First-principles data

Crystal & Symmetry & Case & Theory & Result \\
\hline
Al2Pd4YLu & P-6m2 & - & PBEsol+SOC & density of states within about 0.2 eV of the Fermi energy 0.576 states/eV per atom \\
ZnSn3O4 & Pmm2 & - & optB88-vdW & directionally averaged hole effective mass (harmonic mean) 0.574 mₑ \\
MnBaSO & P21/m & - & PBEsol & compression modulus 65 GPa \\
CuZrSi & P-6m2 & - & PBEsol & heat of formation -0.69 eV/atom \\
thortveitite-type indium disilicate & - & - & vdW-DF-cx & min. optical phonon freq. at Γ (imag. as negative) 91.00 cm-1 \\
MgZn2Se2Te & Imm2 & - & r²SCAN & min. optical phonon freq. at Γ (imag. as negative) 57.98 cm-1 \\
ordered InSe0.5S0.5 & R3m & - & PBEsol & a-axis lattice constant 3.885 Å; cell parameter along the c axis 22.18 Å; theoretical density 5.852 g/cm³; mean nearest-neighbor separation 2.789 Å \\
Al4GeHfO10 & Amm2 & under 2.5 GPa & HSE06 & calculated bandgap 6.03 eV \\